DFT results

RPBE//rev-vdW-DF2 run on dissociation of adsorbed SiFI3 into SiFI2* and I* on Si-terminated NbSi2(10-12) (remark: the reactant is unbound in this method, so this means little) finished: activation barrier from the adsorbed reactant = 0.00 eV
transition-state theory on rev-vdW-DF2//r2SCAN+rVV10 (no better than guessing on published processes) run on TiN(100) (bare) versus OH-terminated a-SiO2 at 4.1 per nm², initial uptake of MoCl5 after the inhibitor trimethoxy(phenyl)silane (100 Pa; a full layer wherever it stays), under 10 Pa of precursor (remark: this method missed its lab check on sticking probabilities; first steps on ideal surfaces, not a film's selectivity; one patch of a glass that a learned potential made; the slab has a lower form; this approach missed its lab check on selectivity) finished: log10 of the uptake rate on TiN(100) over that on SiO2 (250 °C) = 2.0, log10 of the uptake rate on TiN(100) over that on SiO2 (400 °C) = 2.5, log10 of the uptake rate on TiN(100) over that on SiO2 (550 °C) = 2.8